| Compound | Space group | Case | Theory | Substitution energy E$_{sub}$ [eV] |
|---|---|---|---|---|
| Ge1 Pt2 | #157 | Na dopant on a Ge site ($\mathrm{Na_{Ge}}$) (site 1 of 2), substituted fraction x = 1/9 | PBEsol | 2.34 |
| Ag2 Cs1 Hf1 Rb1 Se4 | #3 | Ta dopant on a Hf site ($\mathrm{Ta_{Hf}}$), substituted fraction x = 1/4 | r²SCAN+D3(BJ)-ATM | 2.78 |
| Ru4 Sc1 V3 | #123 | Ti dopant on a vanadium site ($\mathrm{Ti_{V}}$) (site 2 of 3), substituted fraction x = 1/12 | r2SCAN | -1.17 |
| indium disilicate (In$_2$Si$_2$O$_7$) | #12 | Ti dopant on an In site ($\mathrm{Ti_{In}}$), substituted fraction x = 1/8 | HSE06 | -3.49 |